Crystal, Symmetry, Functional, Remark, D(E) averaged from about 0.4 eV below to about 0.4 eV above EF [states/eV per atom]
Sr6ZnIn, C2/m, BEEF-vdW, "doubtful: the average over energy may be far from the value at the Fermi level itself, and can even change the other way", 0.969
C4Sc2Ta3, C2/m, AM05, -, 0.315